First-principles data

Compound & System & Theory & Remark & Base-10 logarithm of the reaction probability per incident gas molecule at 300 °C, if not blocked by the layer \\
\hline
the reaction Ru(CO)5* → Ru(CO)4* + CO* on Ru(0001) precovered with 7.5 NH per nm² & 1.59 nm² cell & harmonic transition-state theory on rev-vdW-DF2 & this method missed its lab check on clean surfaces' barriers; the layer has a lower arrangement that the search missed; any barrier to entering the layer is left out; may be too fast, as any rise to the separated fragments isn't counted & 0.0 \\